r2SCAN meta-GGA gives Ge_Al in ScIn2AlN4 (R3m, rhombohedral) (substitution level 1/4) an energy of substitution of 4.16 eV.